First-principles data

Compound & Case & Method & Remark & Result \\
\hline
Si$_{28.1}$Al$_{9.4}$O$_{46.9}$N$_{15.6}$ glass & - & r²SCAN & a learned potential made the glass & energy of formation (E$_{form}$) -2.389 eV atom⁻¹ \\
Al$_{34.8}$Si$_{4.3}$O$_{60.9}$ glass & - & r2SCAN+rVV10 & a learned potential made the glass & amorphous limit of thermal conductivity (Cahill–Pohl) at room temperature 1.4 W/mK; Cahill–Pohl κ$_{min}$(T → ∞) 1.9 W/mK; longitudinal sound velocity 7.94 km/s; S-wave velocity 4.35 km/s \\
non-crystalline molybdenum-tungsten (79 at.% Mo and 21 at.% W) & - & r²SCAN & a learned potential made the glass; some cells are partly ordered; this method failed its lab check & total thermal conductivity λ at T = 600 K 15.2 W/mK \\
Si$_2$N$_2$O glass & interstitial iron atom (Fe$_{\mathrm{i}}$), site average & HSE06 & this method failed its lab check in oxides; a learned potential made the glass & effective correlation energy U for charge state +1 0.81 eV \\
amorphous Ge10Se90 & - & r2SCAN+rVV10 & a learned potential made the glass & high-frequency dielectric constant 6.83; total static dielectric constant 8.64 \\
Si$_{25.8}$Sc$_{9.1}$O$_{65.2}$ glass & - & r²SCAN & a learned potential made the glass & energy of formation (E$_{form}$) -3.076 eV atom⁻¹ \\
non-crystalline nickel-tungsten-silicon (56 at.% Ni, 22 at.% W and 22 at.% Si) & - & r²SCAN & a learned potential made the glass & gravimetric density 10.990 g/cm3; average coordination number 12.18; mean nearest-neighbour bond distance 2.564 Å; formation energy relative to the pure elements -0.158 eV atom⁻¹ \\
amorphous Si77B23 oxynitride with 77% N & - & r2SCAN+rVV10 & a learned potential made the glass & harmonic phonon specific heat at 100 K 0.178 J/(g K); harmonic phonon specific heat at 150 K 0.331 J/(g K); harmonic phonon specific heat at 200 K 0.476 J/(g K); harmonic phonon specific heat at 250 K 0.605 J/(g K); harmonic phonon specific heat at room temperature 0.717 J/(g K); harmonic phonon specific heat at 400 K 0.889 J/(g K) \\